DFT results

According to r2SCAN, the 99Ru Mössbauer spectrum of hexagonal Hf6RuIn2 (space group P-62m) has an isomeric shift of ruthenium referred to Ru metal of 0.19 mm/s, a Ru Mössbauer quadrupole coupling constant e²qQ of 1.39 mm/s, a ruthenium electric field gradient (Vzz) of 18.0 ×10²¹ V/m² and an EFG asymmetry (Ru) of 0.00. At the r2SCAN level, MnFe (space group Pmmn) shows an intensity reflection coefficient at 450 nm of 55 %, an intensity reflection coefficient at 550 nm of 55 %, an intensity reflection coefficient at 633 nm of 59 % and an intensity reflection coefficient at 650 nm of 60 %. According to r2SCAN, hexagonal Er5Pt3 (space group P6_3/mcm) has an Im ε_inter at ħω = 3 eV of 9.0 and an Im ε_inter at ħω = 5 eV of 8.6. At the r2SCAN level, hexagonal YZnSi (space group P-6m2) shows an intensity reflection coefficient at 450 nm of 39 %, an intensity reflection coefficient at 550 nm of 47 %, an intensity reflection coefficient at 633 nm of 50 % and an intensity reflection coefficient at 650 nm of 51 %. According to r²SCAN+rVV10, monoclinic SrMnGe2S6 (space group C2/c) has a strontium electric field gradient (Vzz) of 2.47 ×10²¹ V/m², an EFG asymmetry (Sr) of 0.52, an unsigned quadrupole coupling constant (QCC) of Sr of 18.2 MHz, a position of the highest-frequency peak in the strontium NQR spectrum of 2.97 MHz, a manganese electric field gradient (Vzz) of -8.19 ×10²¹ V/m² and an EFG asymmetry (Mn) of 0.02. At the HSE06 level, monoclinic chlorine monofluoride (space group P2_1/c) shows a theoretical min. direct gap of 3.81 eV and a bandgap calculated with spin–orbit coupling (SOC) of 3.80 eV. According to r2SCAN, orthorhombic La6ZnGe2 (space group Immm) has a La 5d partial density of states at the Fermi level per eV per La atom of 0.96, a La 4f partial density of states at the Fermi level per eV per La atom of 0.083, a Zn 3d partial density of states at the Fermi level per eV per Zn atom of 0.016, a Ge 4s partial density of states at the Fermi level per eV per Ge atom of 0.011 and a Ge 4p partial density of states at the Fermi level per eV per Ge atom of 0.19. According to r2SCAN, monoclinic Sc6AsN2S3 (space group C2/m) has a minimum Sc–N interatomic distance of 2.24 Å, a minimum Sc–S interatomic distance of 2.51 Å and a minimum Sc–As interatomic distance of 2.58 Å. According to r2SCAN, triclinic GeAsP (space group P1) has a non-SOC r2SCAN band gap of 0.42 eV. According to r²SCAN+rVV10, triclinic Rb4PdAs2S8 (space group P-1) has a density of states effective mass for electrons of 2.5 mₑ, an effective DOS Nc (T = 300 K) of 9.9e+19 cm⁻³, a spacing of the two lowest CBs of 0.40 eV, an effective mass of holes of 4.5 mₑ, a density-of-states mass md* for holes of 6.5 mₑ and an effective density of states in the valence band at 300 K of 4.2e+20 cm⁻³. At the r2SCAN level, tetragonal NpPd2Ge2 (space group I4/mmm) shows a ΔHf of -0.71 eV atom⁻¹. Measurements on MnTe (P63/mmc) find a formation enthalpy of -26.6 kcal/mol (298 K, calorimetry). At the r²SCAN+rVV10 level, MnTe (space group Pnma) shows a ΔHf of -0.52 eV atom⁻¹. According to r²SCAN+rVV10, monoclinic SnSiS3 (space group P2_1/c) has a B/G of 1.42, a speed of longitudinal sound waves of 3.44 km/s, a shear-wave speed cs of 2.07 km/s, a mean sound speed of 2.29 km/s, a T_Debye of 236 K and a minimum lattice thermal conductivity κ_min of 0.51 W/m-K. According to r²SCAN+rVV10, monoclinic Rb2CeErSe4 (space group P2/m) has an effective mass of electrons of 1.40 mₑ. At the HSE06 level, trigonal Ba3Au2Zn2As4 (space group P-3m1) shows a bandgap calculated with spin–orbit coupling (SOC) of 0.00 eV. According to r2SCAN, tetragonal CuFeAlS4 (space group P4_122) has an incompressibility of 96 GPa. According to r²SCAN+rVV10, hexagonal cobalt ditelluride (space group P6_3mc) has a C_abs/V of a small sphere in water (400–700 nm) of 17 μm²/μm³ and a C_abs/V of a small sphere in water (700–1350 nm) of 6.3 μm²/μm³. At the r²SCAN+U level, trigonal KCoTeO6 (space group P312) shows a width of the fully spin-polarized energy window below the VBM of 0.37 eV and a CBM offset between the two spin channels of 0.42 eV. When GdH3 (P-3c1) is measured, the density is 6.57 g/cm³ and the bulk modulus is 80 GPa (hcp, pressure derivative fixed at 4, X-ray compression). According to r2SCAN, GdH3 (space group P-3c1) has a modulus of rigidity (G) of 55.2 GPa, an elastic modulus (E) of 134 GPa, a lateral contraction ratio ν of 0.21, a volumetric mass density of 6.66 g/cm³, a modulus of hydrostatic compression of 77.8 GPa and a universal elastic anisotropy index of 0.62. At the r2SCAN level, orthorhombic Sr2RhCuAl4 (space group Amm2) shows a modulus of rigidity (G) of 38.6 GPa, an elastic modulus (E) of 94.4 GPa, a lateral contraction ratio ν of 0.22, a volumetric mass density of 4.29 g/cm³, a modulus of hydrostatic compression of 54.6 GPa and a universal elastic anisotropy index of 0.60. According to r2SCAN, tetragonal V6MoRu (space group P4/mmm) has a modulus of rigidity (G) of 59.3 GPa, an elastic modulus (E) of 164 GPa, a lateral contraction ratio ν of 0.38, a volumetric mass density of 7.76 g/cm³, a modulus of hydrostatic compression of 226 GPa and a universal elastic anisotropy index of 1.2. At the r²SCAN+U level, trigonal MnPaAsO6 (space group P-31c) shows a hole effective mass mh* in the (001) plane of 2.2 mₑ and a hole effective mass along the c axis of 28 mₑ. According to r2SCAN, trigonal LiLaZn2Ge2 (space group P-3m1) has an unscreened Drude plasma frequency ħω_p of 2.49 eV, a smallest principal Drude plasma energy ħω_p of 2.19 eV, a first (lowest) plasmon energy of 13.67 eV, a solar absorptivity of the opaque material of 49 %, a luminous transmittance T_lum for a 10 nm thin film of 22 % and a width of the energy range where the principal components of Re ε differ in sign of 0.00 eV. At the r2SCAN level, monoclinic FeIr2 (space group C2/m) shows a density of states at the Fermi level with spin-orbit coupling of 0.73 per eV per atom and a binding energy per atom relative to free atoms (SOC included) of 5.89 eV atom⁻¹. According to r²SCAN+rVV10, Ba2As3 (space group P21/c) has an occupation n_5p per Ba atom of 6.0, a Ba 5p-band center vs. VBM (occupied states) of -13.27 eV, an occupation n_4s per As atom of 1.8, an As 4s-band center vs. VBM (occupied states) of -10.01 eV, an occupation n_4p per As atom of 4.1 and an As 4p-band center vs. VBM (occupied states) of -2.08 eV. At the r2SCAN level, orthorhombic Ba4Cu3In (space group Pmm2) shows a width of the energy range where the principal components of Re ε differ in sign of 0.00 eV and a ⟨ε2^inter⟩ (800–2500 nm) of 26. At the r2SCAN level, monoclinic V2FeRuSb2 (space group Pm) shows a V/N of 17.3 Å³ per atom. At the r²SCAN+U level, monoclinic Li2CrCl4 (space group C2/m) shows a stiffness coefficient c44 of 17.1 GPa, a stiffness coefficient c55 of 11.2 GPa, a stiffness coefficient c66 of 18.0 GPa, a stiffness coefficient c15 of 3.9 GPa, a stiffness coefficient c25 of 0.1 GPa and a stiffness coefficient c35 of 3.6 GPa. At the r2SCAN level, orthorhombic CsCdPdF6 (space group Imma) shows an occupation n_5p per Cs atom of 6.0, a Cs 5p-band center vs. VBM (occupied states) of -7.44 eV, an occupation n_4d per Cd atom of 9.9, a Cd 4d-band center vs. VBM (occupied states) of -7.25 eV, an occupation n_4d per Pd atom of 7.9 and a Pd 4d-band center vs. VBM (occupied states) of -3.43 eV. At the r2SCAN level, tetragonal Co2MoGa (space group P4/mmm) shows an Im ε_inter at ħω = 0.5 eV of 37, an Im ε_inter at ħω = 0.75 eV of 45, an Im ε_inter at ħω = 1 eV of 42, an Im ε_inter at ħω = 1.25 eV of 39, an Im ε_inter at ħω = 1.5 eV of 28 and an Im ε_inter at ħω = 2 eV of 21. According to r2SCAN, monoclinic Zr3Ni4Al2 (space group C2/m) has a Zr 4d partial density of states at the Fermi level per eV per Zr atom of 1.03, a Ni 3d partial density of states at the Fermi level per eV per Ni atom of 0.47 and an Al 3p partial density of states at the Fermi level per eV per Al atom of 0.43. According to r2SCAN, monoclinic Gd(OH)2Cl (space group P2_1/m) has a fractional change in magnetic moment per fractional change in volume of 0.00 and a modulus of hydrostatic compression of 46.9 GPa.